DFT results

formula; case; theory; remark; result
Si2H6* dissociation to SiH3SiH2* + H* over Si-precovered, Si-terminated CoSi2(111) (16.1 adatoms/nm²); supercell area of 1.12 nm²; rev-vdW-DF2; "this method missed its lab check on clean surfaces' barriers; the clean surface's value is doubtful; it binds differently on the clean surface"; energy of the transition state less that on the clean surface, both relative to the gas 0.76 eV
freestanding (011)-oriented Hf0.5Zr0.5O2 thin film 8 cation layers thick, cut from the ferroelectric orthorhombic Pca2_1 phase; polar axis c, Hf and Zr in alternate planes, in-plane lattice relaxed, with areas as cut, with 1 × (OH⁻ added on the positive face and H⁺ added on the negative face) per 37 Å² cell; one-shot HSE06 on r²SCAN+rVV10 orbitals and geometries; "not checked against measurements; sensitive to the arrangement of H; the k-mesh can miss a band edge"; "electron affinity (from the bulk band edge, polarization's positive face) 2.27 eV; electron affinity (from the bulk band edge, polarization's negative face) 1.27 eV"
H-covered Ge(001)-2×1 doped with a single C atom at the first atom's dimer-partner site; reaction H* + H* → H2(g) (recombinative desorption) at neighbouring atoms of two dimers in one row (Ge-H and Ge-H), 2.56 nm² supercell; r²SCAN+rVV10; -; "H-H distance at the transition state (a bond that the reaction forms) 0.92 Å; Ge-H distance at the transition state (a bond that the reaction breaks, shorter of two) 1.96 Å; Ge-H distance at the transition state (a bond that the reaction breaks, longer of two) 1.97 Å; lower bound on the transition state's imaginary frequency 128 cm-1"
the reaction MoO2* → MoO* + O* on Si-terminated tetragonal MoSi2(112); -; optB88-vdW//rev-vdW-DF2; this method puts whole depositions too far uphill; reaction energy (each species adsorbed separately) 0.26 eV
hydroxylated monoclinic HfO2(-111), with 2.3 terminal OH and 2.3 bridging OH per nm²; reaction O-H* + Si(nPr)Cl3 → O-Si(nPr)Cl2* + HCl (first ligand exchange), 1.31 nm² cell; rev-vdW-DF2//r²SCAN+rVV10; not checked against measurements; "reaction energy (from the separated reactants to the separated products) -0.85 eV; reaction energy (from the separated reactants to the separated products, at the best site found) -0.90 eV; reaction energy (from the separated reactants to the adsorbed products, before desorption) -1.43 eV; desorption energy of the gaseous product 0.58 eV"
surface reaction acac(ads) → CH3C(O)CHC(CH2)O(ads) + H(ads) on Pt(111); acac: acetylacetonate; rev-vdW-DF2; this method missed its lab check; activation barrier from the adsorbed reactant 0.74 eV
added K atom in a-SrTiO3; q = +1, mean over supercells; r²SCAN+rVV10 on r²SCAN geometries; "not checked against measurements; a learned potential made the glass; a lower path may be missing"; barrier to migrate 10 Å from its lowest site 2.24 eV
gas-phase dissociation SiMe3(iBu)⁺ → SiMe2(iBu) + CH3⁺; -; ωB97M-V//ωB97X-D3(BJ); not checked against measurements; dissociation energy at 0 K 5.00 eV